r2SCAN+rVV10 run on unsupported 8-cation-layer (011) slab cleaved from ferroelectric o-Hf₀.₅Zr₀.₅O₂ (Pca21), spontaneous polarization along c, Hf/Zr/Hf/Zr plane sequence, top and bottom surfaces each with 1 HF added per 37 Å² (remark: not checked against measurements; it may have no barrier to the lower form; only metastable) finished: cation sublattice layer spacing L7–L8 (L1 at the positive face of the polarization P) = 1.575 Å
r2SCAN+rVV10 run on unsupported 8-cation-layer (011) slab cleaved from ferroelectric o-ZrO₂ (Pca21), Ps along c, 1 × (F⁻ adsorbed on the + face, F replacing O on the − face) per cell of area 38 Å² (remark: not checked against measurements) finished: cation sublattice layer spacing L7–L8 (L1 at the positive face of the polarization P) = 1.619 Å
r2SCAN+rVV10 run on unsupported 8-cation-layer (101) slab cleaved from ferroelectric o-HfO₂ (Pca21), c as the polar axis, uptake of 3 HF per surface in a 36 Å² cell (remark: not checked against measurements; it may have no barrier to the lower form; only metastable) finished: cation sublattice layer spacing L7–L8 (L1 at the positive face of the polarization P) = 1.917 Å
r2SCAN+rVV10 run on unsupported (100) nanosheet of 8 cation layers taken from cubic rock-salt MgO (Fm-3m), cell: 2×2, cell area: 35 Å², HF uptake: 4 per face per cell (remark: not checked against measurements; it may have no barrier to the lower form; sensitive to the arrangement of H; only metastable) finished: out-of-plane distance between metal-ion layers 7 and 8, numbered from the termination with the higher vacuum level = 2.465 Å